First-principles data

| Formula | Symmetry | Theory | Remark | Mean atomic volume [Å³/atom] |
|---|---|---|---|---|
| Ti2VO6 | Pnnm | r2SCAN meta-GGA | - | 11 |
| WNiRu3 | Cm | DFT (PBEsol) | - | 13 |
| GaIn3AlN5 | Imm2 | PET-OMAD-S (machine-learned potential) | - | 14 |
| AlBiS2 | R-3m | PET-OMAD-S (machine-learned potential) | - | 22 |
| Co3Ga2Ge2 | C2/m | r2SCAN meta-GGA | - | 13 |
| Tc2P3 | C2/m | DFT (PBEsol) | - | 14 |
| In8N4P2SbAs | P1 | PET-MAD-S 1.6 (machine-learned potential) | - | 21 |
| TaAu5 | C2/m | EAM (force field) | doubtful: it relaxed to a cell whose proportions differ from the given one's by over 8% | 17 |
| ZnAl2Se2S2 | P-42m | MS1 | - | 23 |
| Sc3Cu3SiGe2 | P-62m | r2SCAN meta-GGA | - | 16 |
| Ga4Al2As3P3 | C2 | GFN1-xTB (tight binding) | - | 23 |
| BaPdO3 | P63mc | HSE06 hybrid DFT | - | 15 |